| Formula | Space group | System | Method | Shear modulus μ [GPa] | Young's modulus (Y) [GPa] |
|---|---|---|---|---|---|
| Ca2Li10O7 | P-3m1, trigonal | - | DFT (r2SCAN) | 76 | 179 |
| ScCa2Si2 | P4/mbm, tetragonal | - | DFT (r2SCAN) | 51 | 119 |
| Cs2SiAs2 | Ibam, orthorhombic | - | DFT (r2SCAN) | 7 | 19 |
| CrSm2N3 | Immm, orthorhombic | spin-restricted | DFT (PBE) | 103 | 257 |
| TlHgPt2Rb | I-4m2, tetragonal | - | DFT (r2SCAN) | 19 | 52 |
| Ir2ThC | P6_222, hexagonal | - | DFT (r2SCAN) | 42 | 117 |
| Mn2PbBaO6 | P6_3/mmc, hexagonal | - | DFT (PBE) | 59.6 | 154 |
| ThCl2F2 | P2_1/m, monoclinic | - | r²SCAN+rVV10 | 15.3 | 40.4 |